Computed values

Task: estimate the DFT-HSE06 result for GeSe in Cmcm (remark: doubtful: it includes the strain energy of another functional's geometry).
Answer: energy of formation -0.22 eV per atom
Experiment gives GeSe (Pnma) a formation enthalpy of -50.3 kJ/mol (298.15 K, fluorine combustion calorimetry).